First-principles data

W (Im-3m), Be on W's site at the top of the slip by 1/2[1-11] on (110) / r²SCAN / nearest-neighbor distance of Be on the site nearest the fault plane: 2.626 Å / net atomic charge of Be from Bader analysis, far from the fault: 1.04 e / distance between Be and its closest neighboring atom, far from the fault: 2.734 Å / relaxation volume far from the fault: -4.5 Å3
interstitial Be in amorphous Al2O3, charge state +2, ground-state site in each structural model, averaged over models / r²SCAN (remark: this method missed its lab check; a learned potential made the glass) / nearest-neighbour distance from Be: 1.55 Å